Simulation summary

near-interface V_O–H defect in the o-Hf$_{0.5}$Zr$_{0.5}$O$_{2}$(100)/a-Al$_{2}$O$_{3}$ stack, depth in a-Al$_{2}$O$_{3}$ = 0.0 Å, relative to interface 1 / DFT-r2SCAN (remark: one site in one model; a metastable level in HSE06; the passivant doesn't stay bonded at the defect; its depth differs with its charge; the same calculation in HSE06 missed its lab check) / CTL (+3/+2) relative to the o-Hf$_{0.5}$Zr$_{0.5}$O$_{2}$ VBM: 3.87 eV / CTL (+2/+1) relative to the o-Hf$_{0.5}$Zr$_{0.5}$O$_{2}$ VBM: 1.05 eV
interstitial O near the interface of orthorhombic Hf0.5Zr0.5O2(100) on amorphous SiO2, 0.4 Å into the orthorhombic Hf0.5Zr0.5O2 from interface 2, bonded to 1 Hf + 1 Si + 1 Zr at charge +2, bonded to 1 Hf + 1 Si + 1 Zr at charge -2 / DFT-HSE06 (remark: one site in one model; its rebonding leaves an atom further out short of a bond; the defect moves or rebonds away from this site; its depth differs with its charge; this method missed its lab check) / CTL (+2/+1) relative to the o-Hf$_{0.5}$Zr$_{0.5}$O$_{2}$ VBM: 1.20 eV / (+2/+1) charge transition level relative to the o-Hf$_{0.5}$Zr$_{0.5}$O$_{2}$ CBM, measured downward: 4.36 eV / (+2/+1) charge transition level above the a-SiO$_{2}$ VBM: 1.65 eV / (+2/+1) charge transition level below the CBM of amorphous SiO$_{2}$: 5.82 eV